Relaxed structures from a DFT study of Mo substituting for Si at the coincidence interface of Si-terminated CoSi2(111) with Ta-terminated WC-type TaN(0001)

They can include metastable forms and reference structures, such as a clean host or a free molecule. Learned potentials proposed many of the starting structures, and made any amorphous part.

A periodic cell (Co35MoN36Si69Ta48), relaxed in r2SCAN with the first 45 atoms held:
189
Lattice="9.3964 3.255 0 -7.5171 6.51 0 -0.1639 0.9145 26.5371" pbc="T T T"
Si 1.687 0.742 0.128
Si -0.131 4.011 0.103
Si 3.576 4.045 0.129
Si 7.318 3.988 0.099
Si -3.946 4.058 0.101
Si -2.024 7.272 0.135
Si 1.707 7.274 0.096
N 1.868 2.199 21.622
N -0.972 2.737 21.575
N 6.531 3.838 21.599
N 3.727 4.382 21.619
N 0.939 4.903 21.608
N -1.88 5.462 21.583
N -4.708 6.033 21.604
N 5.61 6.568 21.572
N -2.832 8.194 21.626
N 2.803 7.103 21.67
N -0.011 7.632 21.677
N 1.852 9.805 21.669
Ta 0.573 3.221 23.025
Ta 5.259 4.99 23.018
Ta -3.072 6.56 23.031
Ta -2.212 3.837 23.082
Ta 8.086 4.396 23.073
Ta 2.438 5.461 23.113
Ta -0.325 5.97 23.085
Ta -5.94 7.055 23.11
Ta 4.397 7.661 23.074
Ta -1.253 8.77 23.114
Ta 3.425 2.756 23.169
Ta 1.547 8.18 23.328
Si 5.187 3.729 25.204
Si 1.699 3.808 25.207
Si 3.328 7.011 25.234
Si -0.369 7.232 25.238
Si -4.138 7.261 25.209
Si 1.672 10.322 25.232
Si -2.219 3.852 25.54
Co -0.35 2.758 25.626
Co -2.204 6.015 25.647
Co 5.301 6.028 25.629
Co -5.937 5.936 25.697
Co 1.456 6.027 25.702
Co -0.284 9.345 25.703
Co 3.421 2.764 26.134
Si -0.178 1.839 1.571
Si -5.812 5.096 1.583
Si -2.042 5.105 1.578
Si 1.698 5.107 1.585
Si 5.459 5.113 1.571
Si -0.166 8.366 1.586
Si 3.584 1.847 1.789
Co -3.924 4.019 2.341
Co -0.174 4.008 2.345
Co 7.339 4.027 2.342
Co 1.705 7.274 2.348
Co 1.67 0.74 2.377
Co 3.584 4.056 2.376
Co -2.017 7.256 2.383
Si -2.053 2.935 3.148
Si 5.473 2.942 3.148
Si 3.589 6.215 3.143
Si 1.696 2.931 3.152
Si -3.929 6.177 3.151
Si -0.151 6.167 3.153
Si 1.677 9.432 3.157
Si -3.934 4.019 4.659
Si -0.176 4.011 4.663
Si 3.581 4.015 4.678
Si 7.339 4.026 4.661
Si -5.818 7.265 4.68
Si -2.046 7.273 4.686
Si 1.696 7.27 4.665
Co -2.058 2.942 5.447
Co 1.705 2.924 5.438
Co 5.465 2.938 5.432
Co -3.923 6.189 5.436
Co -0.177 6.176 5.446
Co 3.579 6.183 5.425
Co 1.691 9.441 5.446
Si -0.182 1.848 6.199
Si 3.59 1.848 6.205
Si -2.053 5.101 6.236
Si 1.703 5.093 6.203
Si 5.462 5.108 6.208
Si -0.182 8.353 6.206
Si 3.585 8.354 6.162
Si -2.081 2.949 7.742
Si 1.703 2.916 7.719
Si 5.476 2.954 7.709
Si -3.901 6.204 7.717
Si -0.183 6.168 7.735
Si 3.566 6.156 7.709
Si 1.692 9.435 7.734
Co 3.629 8.328 8.443
Co -0.207 1.866 8.518
Co 3.627 1.88 8.525
Co 1.693 5.061 8.515
Co 5.435 5.105 8.532
Co -0.205 8.342 8.516
Co -2.059 5.111 8.583
Si -5.8 7.266 9.105
Si 1.724 7.261 9.163
Si -3.906 4.002 9.314
Si -0.194 4.035 9.334
Si 3.569 4.024 9.33
Si 7.316 4.01 9.262
Si -2.07 7.265 9.33
Si 3.668 8.318 10.685
Si -0.223 1.915 10.758
Si 3.59 1.854 10.778
Si 1.691 5.049 10.772
Si 5.428 5.107 10.792
Si -0.235 8.346 10.758
Si -2.072 5.121 10.851
Co -5.839 7.286 11.324
Co 1.775 7.27 11.42
Co 7.25 3.944 11.643
Co -3.858 3.962 11.802
Co -0.203 4.091 11.809
Co 3.521 4.068 11.803
Co -2.128 7.231 11.915
Si -0.061 6.335 12.062
Si -2.003 2.767 12.214
Si 1.698 2.807 12.235
Si 5.327 2.948 12.167
Si -4.177 6.166 12.25
Si 3.607 6.253 12.16
Mo 1.758 9.446 12.199
Ta 5.325 4.937 14.147
Ta 3.453 2.782 14.293
Ta 8.122 4.377 14.349
Ta 2.467 5.439 14.329
Ta -5.95 7.128 14.295
Ta 4.374 7.67 14.32
Ta 0.54 3.314 14.42
Ta -2.222 3.897 14.406
Ta -0.381 5.967 14.441
Ta 1.548 8.11 14.396
Ta -1.175 8.694 14.355
Ta -3.099 6.584 14.455
N 1.869 2.227 15.801
N 6.559 3.846 15.784
N 3.747 4.384 15.756
N -4.72 6.021 15.822
N 5.599 6.562 15.782
N 2.818 7.064 15.828
N -2.814 8.202 15.841
N 1.87 9.802 15.804
N -0.981 2.754 15.858
N 0.917 4.912 15.877
N -1.911 5.476 15.913
N -0.012 7.626 15.88
Ta 5.304 4.927 17.22
Ta 3.433 2.759 17.25
Ta 0.61 3.292 17.284
Ta -2.22 3.835 17.282
Ta 8.124 4.381 17.264
Ta 2.493 5.464 17.264
Ta -0.327 6.01 17.311
Ta -3.156 6.563 17.294
Ta -5.97 7.098 17.259
Ta 4.361 7.636 17.257
Ta 1.554 8.179 17.29
Ta -1.268 8.731 17.274
N 1.869 2.208 18.718
N -0.963 2.747 18.722
N 6.554 3.843 18.708
N 3.741 4.382 18.706
N 0.93 4.924 18.731
N -1.896 5.468 18.735
N -4.724 6.012 18.72
N 5.609 6.551 18.705
N 2.8 7.096 18.734
N -0.011 7.643 18.747
N -2.836 8.193 18.728
N 1.861 9.803 18.732
Ta 5.3 4.924 20.148
Ta 3.427 2.757 20.183
Ta 0.612 3.292 20.166
Ta -2.213 3.838 20.161
Ta 8.119 4.373 20.173
Ta 2.491 5.47 20.186
Ta -0.321 6.01 20.191
Ta -3.15 6.559 20.17
Ta -5.973 7.094 20.184
Ta 4.361 7.645 20.173
Ta 1.549 8.18 20.233
Ta -1.27 8.722 20.189

A slab (Co35MoN36Si69Ta48), relaxed in r2SCAN with the first 45 atoms held:
189
Lattice="9.3964 3.255 0 -7.5171 6.51 0 0 0 37.41" pbc="T T F"
N -0.974 2.744 13.722
N -3.788 3.32 13.722
N 6.529 3.841 13.749
N 0.934 4.908 13.749
N -1.882 5.469 13.722
N -4.71 6.039 13.749
N -0.03 0.044 13.817
N 4.682 1.687 13.768
N 1.865 2.205 13.768
N 3.722 4.386 13.768
N 2.799 7.108 13.817
N -0.016 7.635 13.817
Ta -1.312 1.146 15.223
Ta 0.571 3.227 15.17
Ta -2.215 3.844 15.227
Ta -5.002 4.412 15.223
Ta 5.255 4.995 15.17
Ta -0.329 5.974 15.223
Ta -3.073 6.565 15.17
Ta 1.574 0.55 15.258
Ta 6.261 2.263 15.258
Ta 3.423 2.759 15.314
Ta 2.434 5.465 15.258
Ta 1.544 8.184 15.473
Si -0.207 0.553 17.38
Si 5.188 3.728 17.352
Si 1.702 3.803 17.352
Si 3.328 7.006 17.38
Si -0.368 7.228 17.38
Si -4.138 7.257 17.352
Si -2.215 3.844 17.686
Co -0.345 2.753 17.779
Co 7.234 2.831 17.846
Co -5.937 5.933 17.846
Co -2.204 6.009 17.779
Co 1.456 6.023 17.846
Co 5.302 6.026 17.779
Co 3.423 2.759 18.279
Si 1.526 1.652 18.813
Si -0.294 4.922 18.784
Si 7.155 4.897 18.784
Si -4.108 4.968 18.784
Si 3.413 4.956 18.813
Si -2.187 8.18 18.813
Si 1.544 8.184 18.778
Ta 1.543 0.589 6.506
Ta -1.275 1.131 6.504
Ta 6.243 2.217 6.506
Ta 3.423 2.76 6.504
Ta 0.604 3.302 6.502
Ta -2.215 3.845 6.5
Ta -5.035 4.388 6.504
Ta 5.302 4.929 6.502
Ta 2.483 5.473 6.506
Ta -0.335 6.016 6.504
Ta -3.155 6.558 6.502
Ta 1.544 8.185 6.511
N -0.022 0.045 7.984
N 4.676 1.676 7.979
N 1.858 2.216 7.979
N -0.962 2.758 7.976
N -3.782 3.303 7.976
N 6.555 3.844 7.979
N 3.735 4.387 7.979
N 0.918 4.93 7.979
N -1.901 5.473 7.976
N -4.721 6.015 7.979
N 2.795 7.101 7.984
N -0.02 7.643 7.984
Ta 1.543 0.589 9.412
Ta -1.275 1.13 9.409
Ta 6.243 2.216 9.412
Ta 3.423 2.759 9.409
Ta 0.605 3.301 9.405
Ta -2.215 3.844 9.4
Ta -5.036 4.388 9.409
Ta 5.301 4.929 9.405
Ta 2.483 5.473 9.412
Ta -0.334 6.016 9.409
Ta -3.154 6.558 9.405
Ta 1.544 8.184 9.424
N -0.024 0.041 10.88
N 4.678 1.679 10.866
N 1.86 2.213 10.866
N -0.964 2.755 10.857
N -3.784 3.306 10.857
N 6.554 3.842 10.863
N 3.732 4.386 10.866
N 0.92 4.93 10.862
N -1.897 5.473 10.857
N -4.722 6.017 10.862
N 2.793 7.104 10.88
N -0.017 7.643 10.88
Ta 1.541 0.589 12.331
Ta -1.28 1.123 12.32
Ta 6.244 2.214 12.331
Ta 3.423 2.759 12.331
Ta 0.607 3.297 12.304
Ta -2.215 3.844 12.299
Ta -5.039 4.396 12.32
Ta 5.297 4.929 12.304
Ta 2.485 5.475 12.331
Ta -0.325 6.014 12.32
Ta -3.152 6.562 12.304
Ta 1.544 8.184 12.376
Si -0.338 2.749 20.262
Si 7.191 2.764 20.267
Si -5.972 6.007 20.271
Si -2.202 6.015 20.258
Si 1.538 6.017 20.268
Si 5.298 6.024 20.257
Si 3.427 2.759 20.475
Co -4.085 4.933 21.029
Co -0.336 4.921 21.031
Co 7.176 4.935 21.028
Co 1.544 8.184 21.035
Co 1.512 1.655 21.074
Co 3.425 4.97 21.067
Co -2.175 8.164 21.069
Si -0.363 0.579 21.843
Si -2.214 3.845 21.83
Si 1.539 3.848 21.846
Si 5.312 3.849 21.84
Si -4.089 7.091 21.846
Si -0.31 7.079 21.844
Si 3.427 7.128 21.84
Si -4.094 4.936 23.349
Si 1.544 1.672 23.389
Si -0.333 4.926 23.353
Si 3.425 4.928 23.375
Si 7.189 4.933 23.35
Si -2.207 8.182 23.377
Si 1.55 8.185 23.358
Co -0.337 0.589 24.137
Co -2.22 3.847 24.122
Co 1.547 3.842 24.138
Co 5.313 3.848 24.128
Co -4.092 7.1 24.138
Co -0.325 7.093 24.136
Co 3.431 7.098 24.127
Si -0.347 2.766 24.902
Si 3.438 2.766 24.908
Si 7.179 2.751 24.893
Si -5.972 6.003 24.907
Si -2.205 6.009 24.888
Si 1.552 6.019 24.893
Si 5.306 6.014 24.895
Si -0.341 0.579 26.432
Si -2.211 3.847 26.436
Si 5.313 3.84 26.437
Si 1.547 3.854 26.432
Si -4.077 7.093 26.432
Si -0.328 7.095 26.441
Si 3.427 7.095 26.438
Co -0.34 2.757 27.221
Co 3.433 2.762 27.223
Co 7.195 2.75 27.192
Co -5.966 6.006 27.223
Co -2.209 6.02 27.189
Co 1.545 6.007 27.192
Co 5.308 6.01 27.194
Mo 1.549 1.672 28.047
Si -4.076 4.915 27.984
Si -0.34 4.935 27.987
Si 3.433 4.94 27.989
Si 7.17 4.919 27.987
Si -2.195 8.187 27.991
Si 1.55 8.164 27.992
Si 7.206 2.752 29.496
Si -2.216 6.027 29.494
Si 1.541 5.997 29.497
Si 5.307 6.008 29.508
Si -0.368 2.77 29.556
Si 3.463 2.778 29.558
Si -5.963 5.969 29.557
Co 1.55 1.67 30.35
Co -4.071 4.923 30.275
Co -0.347 4.932 30.281
Co 3.422 4.939 30.28
Co 7.178 4.912 30.278
Co -2.193 8.19 30.285
Co 1.553 8.162 30.285
Si -2.217 3.83 30.947
Si -0.33 7.095 30.941
Si 3.441 7.096 30.949
Si -0.344 0.571 30.965
Si 1.539 3.861 30.963
Si 5.3 3.853 30.95
Si -4.069 7.093 30.965

A slab (Co35MoN36Si69Ta48), relaxed in r2SCAN with the first 45 atoms held:
189
Lattice="9.3964 3.255 0 -7.5171 6.51 0 0 0 37.41" pbc="T T F"
N -0.974 2.744 13.722
N -3.788 3.32 13.722
N 6.529 3.841 13.749
N 0.934 4.908 13.749
N -1.882 5.469 13.722
N -4.71 6.039 13.749
N -0.03 0.044 13.817
N 4.682 1.687 13.768
N 1.865 2.205 13.768
N 3.722 4.386 13.768
N 2.799 7.108 13.817
N -0.016 7.635 13.817
Ta -1.312 1.146 15.223
Ta 0.571 3.227 15.17
Ta -2.215 3.844 15.227
Ta -5.002 4.412 15.223
Ta 5.255 4.995 15.17
Ta -0.329 5.974 15.223
Ta -3.073 6.565 15.17
Ta 1.574 0.55 15.258
Ta 6.261 2.263 15.258
Ta 3.423 2.759 15.314
Ta 2.434 5.465 15.258
Ta 1.544 8.184 15.473
Si -0.207 0.553 17.38
Si 5.188 3.728 17.352
Si 1.702 3.803 17.352
Si 3.328 7.006 17.38
Si -0.368 7.228 17.38
Si -4.138 7.257 17.352
Si -2.215 3.844 17.686
Co -0.345 2.753 17.779
Co 7.234 2.831 17.846
Co -5.937 5.933 17.846
Co -2.204 6.009 17.779
Co 1.456 6.023 17.846
Co 5.302 6.026 17.779
Co 3.423 2.759 18.279
Si 1.526 1.652 18.813
Si -0.294 4.922 18.784
Si 7.155 4.897 18.784
Si -4.108 4.968 18.784
Si 3.413 4.956 18.813
Si -2.187 8.18 18.813
Si 1.544 8.184 18.778
Ta 1.543 0.589 6.506
Ta -1.275 1.131 6.504
Ta 6.243 2.217 6.506
Ta 3.423 2.76 6.504
Ta 0.604 3.302 6.502
Ta -2.215 3.845 6.499
Ta -5.035 4.388 6.504
Ta 5.302 4.929 6.502
Ta 2.483 5.473 6.506
Ta -0.335 6.016 6.504
Ta -3.155 6.558 6.502
Ta 1.544 8.185 6.511
N -0.022 0.045 7.984
N 4.676 1.676 7.979
N 1.858 2.216 7.979
N -0.962 2.758 7.976
N -3.782 3.303 7.976
N 6.555 3.844 7.979
N 3.735 4.387 7.979
N 0.918 4.93 7.979
N -1.901 5.473 7.976
N -4.722 6.015 7.979
N 2.795 7.101 7.984
N -0.02 7.643 7.984
Ta 1.543 0.589 9.412
Ta -1.275 1.13 9.409
Ta 6.243 2.216 9.412
Ta 3.423 2.76 9.409
Ta 0.605 3.301 9.405
Ta -2.215 3.844 9.4
Ta -5.036 4.388 9.409
Ta 5.301 4.929 9.405
Ta 2.483 5.473 9.412
Ta -0.334 6.016 9.409
Ta -3.154 6.558 9.405
Ta 1.544 8.184 9.423
N -0.024 0.041 10.88
N 4.677 1.679 10.866
N 1.86 2.213 10.866
N -0.964 2.755 10.857
N -3.784 3.306 10.857
N 6.554 3.842 10.862
N 3.732 4.386 10.866
N 0.92 4.93 10.862
N -1.897 5.473 10.857
N -4.722 6.017 10.862
N 2.793 7.104 10.88
N -0.017 7.643 10.88
Ta 1.541 0.589 12.331
Ta -1.28 1.123 12.32
Ta 6.244 2.214 12.331
Ta 3.423 2.759 12.331
Ta 0.607 3.297 12.304
Ta -2.215 3.844 12.299
Ta -5.039 4.396 12.32
Ta 5.297 4.929 12.304
Ta 2.485 5.475 12.331
Ta -0.325 6.014 12.32
Ta -3.152 6.562 12.304
Ta 1.544 8.184 12.376
Si -0.339 2.75 20.261
Si 7.19 2.763 20.268
Si -5.971 6.007 20.269
Si -2.202 6.015 20.258
Si 1.54 6.018 20.269
Si 5.298 6.025 20.259
Si 3.426 2.76 20.471
Co -4.084 4.933 21.03
Co -0.335 4.921 21.032
Co 7.175 4.935 21.031
Co 1.545 8.185 21.036
Co 1.511 1.654 21.07
Co 3.425 4.97 21.07
Co -2.177 8.164 21.07
Si -0.362 0.579 21.842
Si -2.213 3.844 21.832
Si 1.538 3.847 21.844
Si 5.31 3.849 21.842
Si -4.091 7.092 21.841
Si -0.309 7.081 21.843
Si 3.429 7.129 21.842
Si 1.543 1.676 23.381
Si -4.086 4.933 23.352
Si -0.33 4.926 23.356
Si 3.427 4.937 23.377
Si 7.186 4.933 23.356
Si -2.205 8.184 23.378
Si 1.55 8.188 23.357
Co -0.338 0.591 24.132
Co -2.209 3.845 24.126
Co 1.547 3.846 24.133
Co 5.31 3.847 24.13
Co -4.091 7.102 24.13
Co -0.325 7.092 24.131
Co 3.431 7.109 24.13
Si -0.333 2.761 24.918
Si 3.43 2.761 24.895
Si 7.184 2.755 24.891
Si -5.97 6.019 24.892
Si -2.21 6.014 24.885
Si 1.554 6.016 24.892
Si 5.307 6.016 24.887
Si -0.328 0.594 26.435
Si -2.206 3.842 26.432
Si 1.549 3.846 26.433
Si 5.313 3.84 26.433
Si -4.085 7.107 26.432
Si -0.332 7.099 26.436
Si 3.433 7.105 26.437
Co -0.328 2.761 27.244
Co 3.433 2.766 27.195
Co 7.194 2.754 27.193
Co -5.961 6.02 27.191
Co -2.214 6.014 27.188
Co 1.551 6.022 27.192
Co 5.308 6.008 27.188
Si 1.569 1.669 27.984
Si -4.084 4.921 27.98
Si -0.328 4.948 27.977
Si 3.422 4.931 27.988
Si 7.175 4.918 27.979
Si -2.207 8.184 27.977
Si 1.559 8.194 27.988
Si 7.185 2.75 29.493
Si 3.444 2.763 29.492
Si -5.948 6.017 29.493
Si -2.214 6.026 29.489
Si 1.546 6.031 29.495
Si 5.302 6 29.491
Mo -0.326 2.761 29.64
Co 1.591 1.664 30.298
Co -4.092 4.925 30.271
Co 3.433 4.94 30.28
Co 7.16 4.906 30.293
Co -0.336 4.971 30.291
Co -2.206 8.183 30.277
Co 1.56 8.183 30.279
Si 5.276 3.819 30.949
Si -2.273 3.881 30.949
Si -4.047 7.079 30.948
Si -0.327 7.146 30.948
Si 3.431 7.103 30.912
Si -0.324 0.518 30.954
Si 1.614 3.888 30.954

A slab (Co35MoN36Si69Ta48), relaxed in r2SCAN with the first 45 atoms held:
189
Lattice="9.3964 3.255 0 -7.5171 6.51 0 0 0 37.41" pbc="T T F"
N -0.974 2.744 13.722
N -3.788 3.32 13.722
N 6.529 3.841 13.749
N 0.934 4.908 13.749
N -1.882 5.469 13.722
N -4.71 6.039 13.749
N -0.03 0.044 13.817
N 4.682 1.687 13.768
N 1.865 2.205 13.768
N 3.722 4.386 13.768
N 2.799 7.108 13.817
N -0.016 7.635 13.817
Ta -1.312 1.146 15.223
Ta 0.571 3.227 15.17
Ta -2.215 3.844 15.227
Ta -5.002 4.412 15.223
Ta 5.255 4.995 15.17
Ta -0.329 5.974 15.223
Ta -3.073 6.565 15.17
Ta 1.574 0.55 15.258
Ta 6.261 2.263 15.258
Ta 3.423 2.759 15.314
Ta 2.434 5.465 15.258
Ta 1.544 8.184 15.473
Si -0.207 0.553 17.38
Si 5.188 3.728 17.352
Si 1.702 3.803 17.352
Si 3.328 7.006 17.38
Si -0.368 7.228 17.38
Si -4.138 7.257 17.352
Si -2.215 3.844 17.686
Co -0.345 2.753 17.779
Co 7.234 2.831 17.846
Co -5.937 5.933 17.846
Co -2.204 6.009 17.779
Co 1.456 6.023 17.846
Co 5.302 6.026 17.779
Co 3.423 2.759 18.279
Si 1.526 1.652 18.813
Si -0.294 4.922 18.784
Si 7.155 4.897 18.784
Si -4.108 4.968 18.784
Si 3.413 4.956 18.813
Si -2.187 8.18 18.813
Si 1.544 8.184 18.778
Ta 1.543 0.589 6.506
Ta -1.275 1.131 6.505
Ta 6.243 2.217 6.506
Ta 3.423 2.76 6.504
Ta 0.604 3.302 6.502
Ta -2.215 3.845 6.5
Ta -5.035 4.388 6.505
Ta 5.302 4.929 6.502
Ta 2.483 5.473 6.506
Ta -0.335 6.016 6.505
Ta -3.155 6.558 6.502
Ta 1.544 8.185 6.511
N -0.022 0.045 7.984
N 4.676 1.676 7.98
N 1.858 2.216 7.98
N -0.962 2.758 7.976
N -3.782 3.303 7.977
N 6.555 3.844 7.98
N 3.735 4.387 7.98
N 0.918 4.93 7.98
N -1.901 5.473 7.976
N -4.721 6.015 7.98
N 2.795 7.101 7.984
N -0.02 7.643 7.984
Ta 1.543 0.589 9.412
Ta -1.275 1.13 9.409
Ta 6.243 2.216 9.412
Ta 3.423 2.759 9.409
Ta 0.605 3.301 9.405
Ta -2.215 3.844 9.4
Ta -5.036 4.388 9.409
Ta 5.301 4.929 9.405
Ta 2.483 5.473 9.412
Ta -0.334 6.016 9.409
Ta -3.154 6.558 9.405
Ta 1.544 8.184 9.424
N -0.024 0.041 10.88
N 4.677 1.679 10.866
N 1.86 2.213 10.866
N -0.964 2.755 10.857
N -3.784 3.306 10.857
N 6.554 3.842 10.863
N 3.732 4.386 10.866
N 0.92 4.93 10.862
N -1.897 5.473 10.857
N -4.722 6.017 10.862
N 2.793 7.104 10.88
N -0.017 7.643 10.88
Ta 1.541 0.589 12.331
Ta -1.28 1.123 12.32
Ta 6.244 2.214 12.331
Ta 3.423 2.759 12.331
Ta 0.607 3.297 12.304
Ta -2.215 3.844 12.299
Ta -5.039 4.396 12.32
Ta 5.297 4.929 12.304
Ta 2.485 5.475 12.331
Ta -0.325 6.014 12.321
Ta -3.152 6.562 12.304
Ta 1.544 8.184 12.376
Si -0.34 2.744 20.259
Si 7.189 2.759 20.27
Si -5.97 6.003 20.269
Si -2.2 6.01 20.258
Si 1.539 6.013 20.27
Si 5.298 6.02 20.258
Si 3.425 2.754 20.474
Co -4.084 4.93 21.03
Co -0.333 4.915 21.03
Co 7.173 4.929 21.029
Co 1.545 8.18 21.038
Co 1.508 1.649 21.073
Co 3.426 4.966 21.073
Co -2.177 8.157 21.072
Si -0.365 0.573 21.847
Si -2.213 3.838 21.828
Si -0.31 7.073 21.847
Si 3.43 7.125 21.847
Si 1.539 3.842 21.851
Si 5.309 3.842 21.851
Si -4.093 7.086 21.851
Si -4.086 4.928 23.346
Si -0.325 4.914 23.346
Si 7.179 4.918 23.345
Si 1.546 1.661 23.381
Si 3.427 4.925 23.381
Si -2.204 8.174 23.38
Si 1.549 8.176 23.362
Co -0.345 0.582 24.139
Co -2.209 3.833 24.113
Co 1.551 3.832 24.148
Co 5.305 3.832 24.147
Co -4.088 7.092 24.148
Co -0.325 7.075 24.139
Co 3.437 7.102 24.14
Si -0.319 2.743 24.908
Si 3.429 2.748 24.92
Si 7.181 2.736 24.895
Si -5.977 6.014 24.896
Si -2.21 6.015 24.908
Si 1.561 6.005 24.896
Si 5.297 5.996 24.909
Si -2.208 3.831 26.325
Si -0.335 0.583 26.435
Si 1.563 3.808 26.444
Si 5.288 3.831 26.443
Si -4.073 7.104 26.443
Si -0.329 7.072 26.435
Si 3.444 7.09 26.435
Co 3.432 2.744 27.246
Co 7.174 2.702 27.203
Co -0.341 2.754 27.229
Co -5.992 6.036 27.205
Co -2.208 5.982 27.229
Co 1.598 6.005 27.204
Co 5.326 6.007 27.23
Si 7.187 4.767 27.932
Si -4.209 4.988 27.933
Si -0.199 4.986 27.932
Si 1.548 1.673 28.018
Si 3.447 4.91 28.019
Si -2.215 8.158 28.017
Si 1.553 8.168 27.975
Mo -2.203 3.826 28.847
Si 7.183 2.74 29.536
Si -5.959 6.004 29.537
Si 1.559 5.99 29.537
Si -0.213 2.68 29.631
Si 3.433 2.742 29.555
Si 5.201 5.933 29.629
Si -2.21 6.126 29.627
Co 1.554 8.166 30.249
Co 1.566 1.65 30.344
Co -4.107 4.925 30.267
Co -0.303 4.927 30.264
Co 3.423 4.903 30.345
Co 7.192 4.884 30.263
Co -2.206 8.18 30.345
Si -0.338 0.513 30.948
Si -0.27 7.102 30.946
Si 3.388 7.121 30.949
Si 5.328 3.792 30.991
Si 1.576 3.858 30.992
Si -4.123 7.088 30.993
